Computed values

monoclinic hafnium dioxide, nearest-neighbor Al_Hf–Si_Hf pair; PBE0 (remark: some electrons of Al_Hf–Si_Hf(-3) may be the host's own; some electrons of Si_Hf(-2) may be the host's own); pairing energy ((Al_Hf–Si_Hf) (q = -3) formed from Al_Hf (q = -1) + Si_Hf (q = -2), > 0 is attractive): 0.05 eV
alpha-quartz silicon dioxide in P3221, #154, nearest-neighbor B_Si–H_i pair; r²SCAN (remark: B_Si–H_i(-2) is lower with its parts further apart; the host may rearrange around B_Si–H_i(-2)); pairing energy ((B_Si–H_i) (q = -2) formed from B_Si (q = -1) + H_i (q = -1), > 0 is attractive): -1.23 eV